Computed values

crystal  space group  case  theory  result
tetragonal Al8Cu  No. 139  +1% equibiaxial strain in (001)  WC  density of states within about 0.2 eV of the Fermi level 0.335 states/eV per atom
Nb2W3Mo4  P-3m1  -  HISS  density of states within about 0.2 eV of the Fermi level 0.280 states/eV per atom
Mn2NbS4  C2/m  on the lattice of Mn2VS4  DFT (PBEsol)  density of states within about 0.2 eV of the Fermi level 0.639 states/eV per atom; spin polarisation near the Fermi level -18.61 %; largest spin moment on one atom 1.842 μB
hexagonal Ga2GeN  No. 194  12 GPa  DFT (PBEsol)  density of states within about 0.2 eV of the Fermi level 0.310 states/eV per atom
orthorhombic Pt4Rh3  No. 71  -2.4% uniaxial deformation along [001]  r2SCAN meta-GGA  density of states within about 0.2 eV of the Fermi level 1.703 states/eV per atom; energy relative to the unstrained cell 8.656 meV/atom; uniaxial stress, positive in tension -8.447 GPa
tetragonal Ir4FeSr2Ge3  No. 115  uniaxial [110] strain of +1.5%, laterally clamped  r2SCAN meta-GGA  density of states within about 0.2 eV of the Fermi level 0.492 states/eV per atom; spin polarisation near the Fermi level -28.60 %; largest spin moment on one atom 3.257 μB; energy relative to the unstrained cell 2.662 meV/atom; uniaxial stress, positive in tension 3.136 GPa
hexagonal Al3Ga2NiSc3  No. 189  -  r2SCAN meta-GGA  density of states within about 0.2 eV of the Fermi level 0.277 states/eV per atom
tetragonal Ni4Pt  No. 87  +1.6% equibiaxial strain in (001)  DFT (PBEsol)  density of states within about 0.2 eV of the Fermi level 1.537 states/eV per atom; spin polarisation near the Fermi level -73.47 %; largest spin moment on one atom 0.638 μB; magnetocrystalline anisotropy (positive for an easy axis) -0.332 meV/atom; magnetocrystalline anisotropy per volume (positive for an easy axis) -4.611 MJ/m³; orbital moment of the most magnetic element 0.027 μB